According to r2SCAN+rVV10, Zr2TiC3 in P-3m1 (remark: doubtful: it includes the strain energy of another functional's geometry) has an E_form of -1.02 eV/atom. At the MACE-MPA-0+D3(BJ) (machine-learned potential) level, PbCd2I6 in R3m shows an E_form of -0.92 eV/atom.